DFT results

transition-state theory on optB88-vdW//r2SCAN+rVV10 predicts that the reaction O-H* + TiBr4 → O-TiBr3* + HBr at a full inhibitor layer of (dimethylamino)trimethylsilane (bound by SiMe3(NMe2) + H* → SiC3H9* + C2H7N; 0.7 per nm²) on methylated amorphous SiO2 (a model of SiOCH), with 2.8 Si-CH3 and 1.4 OH per nm² (1.45 nm² cell, gas at 10 Pa) (remark: not checked against measurements; one patch of a glass that a learned potential made; the slab may have a lower form; with estimated vibrations) has a base-10 logarithm of the per-site net rate in s⁻¹ at 250 °C, assuming no competing reactions of -2.9, a base-10 logarithm of the per-site net rate in s⁻¹ at 400 °C, assuming no competing reactions of -2.3 and a base-10 logarithm of the per-site net rate in s⁻¹ at 550 °C, assuming no competing reactions of -1.8.